Simulation summary

In experiments on ZnO (zincite, P63mc), the formation enthalpy is -348.3 kJ/mol (298 K). Calculations on ZnO (I4/m) with r²SCAN yield a heat of formation of -1.52 eV/atom.
Calculations on C8H20I4N2Pb (P2_1/c) with r2SCAN+rVV10 yield a hole effective mass along the c axis of 0.32 m0, a hole effective mass along [010] of 0.32 m0 and an effective mass of holes normal to the (100) plane of 15 m0.
With r²SCAN, we obtain for YNi2CuGa4 (R-3m) an Y 4d partial density of states at the Fermi level per eV per Y atom of 0.74, a Ni 3d partial density of states at the Fermi level per eV per Ni atom of 0.49, a Cu 3d partial density of states at the Fermi level per eV per Cu atom of 0.12, a Ga 4s partial density of states at the Fermi level per eV per Ga atom of 0.028 and a Ga 4p partial density of states at the Fermi level per eV per Ga atom of 0.32.
Calculations on Cs2CrI4 (I4/mmm) with r2SCAN+U+rVV10 yield a charge-current spin polarization P_j of 100 %.
Calculations on K2SrCr2O8 (R-3m) with r2SCAN shifted to the HSE06 gap yield a direct absorption onset at α = 1 μm⁻¹ of 4.46 eV, a calculated onset–gap separation (E_onset − E_gap) of 0.17 eV, a direct absorption onset at α = 10 μm⁻¹ of 4.54 eV, an α at 589 nm (direct transitions only) of 0.00 per μm and a limiting efficiency of a 0.5-micrometre-thick solar cell based on the direct absorption spectrum of 0.0 %.
Calculations on NaScAs2O7 (C2) with r2SCAN + SOC yield a hole-band spin splitting of 1 meV and a spin-splitting energy ΔE (CB) of 0.00 meV.
With HSE, we obtain for Li3Mn2Cl7 (Cmc2_1) a max abs(m) in Mn atomic spheres of 4.48 μB.
With r2SCAN+rVV10 shifted to the HSE06 gap, we obtain for C4HClN2S2 (P2_1/c) a n_∞ of 2.11, an ε_∞ of 4.44, a RI at 589 nm of 2.48, a birefringence Δn at long wavelengths of 0.802, a double refraction for 589 nm light of 1.339 and a direct absorption onset at α = 1 μm⁻¹ of 2.34 eV.